Calculated properties

ωB97M-V/SMD//B3LYP-D4 with 12 explicit outer waters plus a DLPNO-CCSD(T) correction found without them run on [Pt(C6H5N3)(H2O)3]²⁺(aq) ⇌ [Pt(C6H5N3)(OH)(H2O)2]⁺(aq) + H⁺(aq), ligand, in any protonation state: benzotriazole (remark: the same calculation in ωB97M-V/SMD missed its lab check; the method's mean absolute error on like measurements is 1.9 log units) finished: −log₁₀ Ka (T = 25 °C) = 4.0